{"compound": "trigonal CuSnSb", "space_group": "P3m1", "method": "HSE06 hybrid DFT", "theoretical band gap [eV]": 0.00}
{"compound": "orthorhombic magnesium orthotitanate", "space_group": "Imma", "method": "evGW0@r2SCAN", "theoretical band gap [eV]": 7.05}
{"compound": "Co8Sn", "space_group": "I4/mmm", "system": "no spin", "method": "MGGAC", "theoretical band gap [eV]": 0.00}
{"compound": "orthorhombic ordered Mg0.4Hg0.6Se0.2S0.2Te0.6", "space_group": "C222_1", "system": "at the lattice parameters of Mg2Cd3SeSTe3", "method": "GW (G0W0 from r2SCAN)", "theoretical band gap [eV]": 1.03}
{"compound": "tetragonal Rb2CdGeSe4", "space_group": "I-4", "system": "I-4 chemical order, 100% hetero-pairs", "method": "PBEsol0", "theoretical band gap [eV]": 3.03}
{"compound": "orthorhombic Sn3S", "space_group": "Pmm2", "method": "HSEsol", "theoretical band gap [eV]": 0.00}
{"compound": "rhombohedral TiSHCl", "space_group": "R3m", "system": "at the lattice parameters of ZrSHCl", "method": "rev-vdW-DF2", "theoretical band gap [eV]": 0.95}
{"compound": "monoclinic SbAs3Se6", "space_group": "P2_1/m", "system": "[100] axis strained by +1.6%, remaining dimensions unchanged", "method": "HSE06+D3", "theoretical band gap [eV]": 0.95}
{"compound": "monoclinic ordered Zr0.5Ti0.5SeS", "space_group": "P2/m", "system": "(100) in-plane biaxial strain of +1.5%", "method": "SCAN+rVV10", "theoretical band gap [eV]": 0.50}
{"compound": "NaBrF", "space_group": "I4/mmm", "system": "on the lattice of NaClF", "method": "B1WC", "theoretical band gap [eV]": 1.78}
{"compound": "trigonal Ti3TaTl2C2", "space_group": "P3m1", "system": "external pressure of 1.5 GPa", "method": "optB86b-vdW", "theoretical band gap [eV]": 0.00}
{"compound": "trigonal HfNbS4", "space_group": "P-3m1", "system": "under uniaxial strain of +2.4% in the [1-100] direction", "method": "DFT-LDA", "theoretical band gap [eV]": 0.00}
{"compound": "tetragonal TaCo", "space_group": "P4/nmm", "system": "at the lattice parameters of TaRh", "method": "PBEsol+SOC", "theoretical band gap [eV]": 0.00}
{"compound": "orthorhombic Ti3InO", "space_group": "Cmcm", "method": "PBEsol+DMFT", "theoretical band gap [eV]": 0.00}
{"compound": "YSn2", "space_group": "Cmcm", "method": "rVV10", "theoretical band gap [eV]": 0.00}
{"compound": "tetragonal Al2GaP2As", "space_group": "I4mm", "method": "MS-PBEl", "theoretical band gap [eV]": 0.00}
{"compound": "monoclinic Y2InGaAl3As7", "space_group": "Cm", "method": "DFT (PBEsol)", "theoretical band gap [eV]": 0.90}
{"compound": "InSn2Sb3", "space_group": "Cm", "method": "DFT (PBEsol)", "theoretical band gap [eV]": 0.00}
{"compound": "tetragonal Pb2TaO4", "space_group": "I4/mmm", "method": "TM", "theoretical band gap [eV]": 0.00}
{"compound": "cinnabar (HgS)", "space_group": "P3221", "method": "r2SCAN meta-GGA", "theoretical band gap [eV]": 1.70, "measured": "band gap 2.0 eV (red form)"}
{"compound": "anti-CdCl2-type caesium oxide", "system": "(0001) biaxial strain, ε∥ = +3%, ε⊥ = 0", "method": "DFT-LDA", "theoretical band gap [eV]": 0.62, "measured": "unstrained Cs2O (R-3m): band gap 2.0 eV"}
{"compound": "monoclinic ordered AgBSTe0.5Se0.5", "space_group": "C2", "method": "SCAN+rVV10", "theoretical band gap [eV]": 1.33}
{"compound": "Ti2IrPtNi2Al2", "space_group": "P-4m2", "method": "BLYP", "theoretical band gap [eV]": 0.00}
{"compound": "tetragonal LiSbO2", "space_group": "P4/nmm", "method": "DD-RSH-CAM", "theoretical band gap [eV]": 1.81}
{"compound": "tetragonal NbCo8", "space_group": "I4/mmm", "method": "PBEsol+DMFT", "theoretical band gap [eV]": 0.00}
{"compound": "C14H8ClNO2", "space_group": "P212121", "system": "at 4.5 GPa", "method": "HSE06+D3(BJ)", "remark": "doubtful: the cell isn't fully relaxed", "theoretical band gap [eV]": 2.60}
{"compound": "trigonal ordered PbCd0.5Hg0.5Se2", "space_group": "P3m1", "method": "WC", "theoretical band gap [eV]": 0.46}
{"compound": "Ta8Hg", "space_group": "I4/mmm", "method": "DFT (PBEsol)", "theoretical band gap [eV]": 0.00}
{"compound": "Si2SO3", "space_group": "P1", "system": "P1 order with 42% unlike pairs", "method": "DSH", "theoretical band gap [eV]": 7.52}
{"compound": "Mo2ZrSnS8", "space_group": "Amm2", "method": "HSE06+D3(BJ)", "theoretical band gap [eV]": 0.00}
{"compound": "Ge4SiC5", "space_group": "R3m", "system": "at 8 GPa", "method": "GFN1-xTB (tight binding)", "theoretical band gap [eV]": 0.00}
{"compound": "tetragonal NaCdAsO4", "space_group": "I-4", "system": "at the lattice parameters of NaZnAsO4", "method": "DFT-LDA", "theoretical band gap [eV]": 2.25}